Calculated properties

Q: What does r2SCAN give for Hf4InGaC2 (R-3m) (1 + 1 superlattice)?
A: The volumetric mass density is 11.37 g/cm^3, the mean nearest-neighbour distance is 2.455 Å, the cell parameter a is 3.296 Å, the c is 42.99 Å, the average distance from Ga to its 12 nearest neighbors is 3.109 Å and the average distance from In to its 12 nearest neighbors is 3.210 Å.

Task: estimate the r2SCAN result for MoWN2 (P-6m2) (4 + 4 superlattice).
Answer: volumetric mass density 12.54 g/cm^3, mean nearest-neighbour distance 2.178 Å, cell parameter a 2.863 Å, c 22.97 Å, average distance from W to its 6 nearest neighbors 2.186 Å and average distance from Mo to its 6 nearest neighbors 2.193 Å